First-principles data

* polar orthorhombic (Pca21) HfO2 with Y on 12.5% of the cation sites and compensating vacancies on 3.12% of the O sites, zero stress, single Hf28Y4O62 SQS, single domain, axis 1 ∥ long axis, axis 3 ∥ P (fluorite reference): r2SCAN (remark: not checked against measurements) piezoelectric constant d33 -0.7 pm/V, piezoelectric constant d31 -0.1 pm/V, piezoelectric constant d32 -2.4 pm/V, piezoelectric constant d15 1.5 pm/V, piezoelectric constant d24 8.0 pm/V, piezoelectric constant d33,f of a clamped film (along c) -1.61 pm/V
* Si(100)-(2×1), with one H on each dimer atom, surface Si atom (bonded to 3 Si, and to Ru of the adsorbate; 1.4 Å below the adsorbate-free surface's top heavy atom) beside reacted RuO4 (split into O2Ru (on Si) and 2 × O (on Si)), coverage 0.85 per nm²: PBEsol ΔSCF on r2SCAN+rVV10 geometries (remark: its lab check passed, but had no case like this; other products may be lower) core-level Si 2p3/2 binding energy (from the vacuum level of the adsorbate-free surface, calibrated to one measured line) 103.61 eV, core-level Si 2p3/2 binding-energy shift (relative to the substrate's own line) -0.38 eV
* monoclinic ZrO2, zirconium-site osmium, spin-polarized, total moment 0 μB at charge state -2 and 1 μB at charge state -3, not the lowest-energy structure but a metastable one at charge state -2: DD-r2SCAN (remark: a lower electronic state was found; one charge is never the lowest (negative U); the host also self-traps holes; such values missed their lab check) vertical emission energy if radiative (hole capture at charge -3) 2.99 eV
* amorphous In-Ga-Zn oxide (In:Ga:Zn = 1:2:1), Ga atom (bonded to 5 O; 3.98 Å from the defect) at an O vacancy (charge +2; the missing O was bonded to 3 Ga; nearest metals Ga at 2.0 Å, Ga at 2.1 Å, Ga at 2.2 Å, Zn at 2.7 Å and Zn at 3.1 Å): r2SCAN (remark: such values missed their lab check; a learned potential made the glass; the sign means little, as η is near 1) quadrupole coupling C_Q of ⁷¹Ga 19.3 MHz, field-gradient asymmetry η 0.90
* ZnInGaO4 (space group #160), gallium-site zirconium, modeled as ordered, 1 x 10^20 defects per cm^3 of charge +1, ignoring phonon scattering by free carriers, mean over all directions: PBEsol (partly with r2SCAN force constants) + T-matrix and Boltzmann transport (remark: the same calculation in r2SCAN missed its lab check on dopants that give free carriers; the real, disordered material conducts heat much less well) lattice thermal conductivity at 300 K (with only the defect's mass change) 23.0 W/(m K)
* anatase TiO2, oxygen-site fluorine, most stable geometry for each charge state: HSE06 (remark: an unsure charge correction; not checked against measurements) change in formation energy at a hydrostatic volume change of +1.5% (charge +1, Fermi level at the valence band top) -42 meV, change in formation energy at +2% biaxial strain in the (001) plane (charge +1, Fermi level at the valence band top) -57 meV, change in formation energy at +1% strain under uniaxial stress along [100] in the most favourable orientation (charge +1, Fermi level at the valence band top) -13 meV
* interstitial H near the Ge(001)/GeO2 interface, site in a-GeO2 at 3.7 Å from interface no. 1, coordinated by 1 O in the +1 state and by 1 O in the -1 state: HISS (remark: one site in one model; one charge is only metastable; the H stays a proton, with its electrons on the stack's own atoms; the same calculation in HSE06 missed its lab check) transition level above valence band of Ge (0/-1) 0.95 eV
* Ni2Al3 (space group #164), aluminum-site cobalt, 2d Wyckoff site of Al: r2SCAN + defect scattering theory (remark: not checked against measurements; may not be converged with the cell's size; the functionals differ widely) residual resistivity in the dilute limit (averaged over directions) 22.8 μΩ cm per at.%, residual resistivity in the dilute limit (along a) 16.9 μΩ cm per at.%, residual resistivity in the dilute limit (along c) 34.7 μΩ cm per at.%